Simulation summary

Calculations on Au₂NbHf₅ [P4̄m2, #115] with r²SCAN+rVV10 yield a calculated bandgap energy of 0.00 eV.

With HISS, we obtain for BeHg2S3 [Imm2] a calculated bandgap energy of 1.91 eV.

With SevenNet-0 (machine-learned potential), we obtain for AlW₂ [P3̄m1, #164] an elastic constant C44 of 35.42 GPa, a Poisson's ratio (Hill) of 0.423, a polycrystalline longitudinal sound velocity of 4.776 km s⁻¹, a vt (polycrystal) of 1.740 km s⁻¹ and a θD from elastic constants of 235.0 K.

Calculations on MgZn3S2Se2 [R3m] with G0W0+BSE yield a refractive index n at 589 nm with electron-hole interaction of 2.484.

With MACE-MPA-0 (machine-learned potential), we obtain for HgNiRhCd [F4̄3m, #216] (remark: without LO-TO splitting) a maximum zone-center phonon frequency (no LO-TO splitting) of 161 cm^-1.

With r²SCAN, we obtain for HfZnO₃ [R3c, #161] (uniaxial strain ε = +1.5% along [11̄00]) (remark: without LO-TO splitting) a maximum zone-center phonon frequency (no LO-TO splitting) of 753 cm^-1.

With r²SCAN, we obtain for IrMo [P4/mmm, #123] (remark: without LO-TO splitting) a maximum zone-center phonon frequency (no LO-TO splitting) of 167 cm^-1.

Calculations on Li5PS [P4/mmm] with GGA-PBEsol yield an enthalpy of formation of -0.95 eV per atom.

With revPBE0, we obtain for RbKO [P4/nmm, #129] a calculated bandgap energy of 3.52 eV.

Calculations on AlInPAs [P3m1, #156] (-4.5% [11̄00] uniaxial strain, lateral dimensions fixed) with DSH yield a calculated direct band gap of 2.152 eV.

With PET-OMAD-S (machine-learned potential), we obtain for In₅N₂PAs₂ [R3m, #160] an elastic constant C44 of 21.91 GPa, a Poisson's ratio (Hill) of 0.341, a hardness (Vickers, empirical estimate) of 3.864 GPa, a polycrystalline longitudinal sound velocity of 4.250 km s⁻¹, a vt (polycrystal) of 2.088 km s⁻¹ and a θD from elastic constants of 248.6 K.

Calculations on Sc2GaAlN4 [P3m1] with SevenNet-l3i5 (machine-learned potential) yield a V/N of 12.9 Å³ per atom.

With GW (G0W0@HSE06), we obtain for zinc dioxide [Pa3̄, #205] (+0.5% isotropic strain within the (110) plane) a calculated direct band gap of 5.696 eV.

Calculations on HgCd₅S₆ [P3m1, #156] with TASK yield a calculated direct band gap of 1.811 eV.

With TASK, we obtain for Ta₂LiNaS₄ [P3̄m1, #164] a direction-averaged hole mass mh (harmonic mean) of 0.564 m₀.

Calculations on Pb5Se3Te2 [Immm] with GGA-PBEsol yield a V/N of 30.4 Å³ per atom.